crystal	symmetry	system	method	metastable transition level above valence band (-1/-2) [eV]
monoclinic hafnium oxide	No. 14	(La_Hf–Sc_Hf) defect complex	r2SCAN meta-GGA	0.65